Calculated properties

Crystal; Space group; experiment; Functional; Density [g/cm^3]; E_compound − E_competing phases [meV atom⁻¹]; E_coh [eV/atom]
CaBr2; Pbcn; "CaBr2 (Pnnm): cohesive energy = 3.76 eV per atom (heats of formation); CaBr2 (rhombic, Pnnm): density = 3.38 g/cm³"; r2SCAN+rVV10; 3.45; 5; 4.02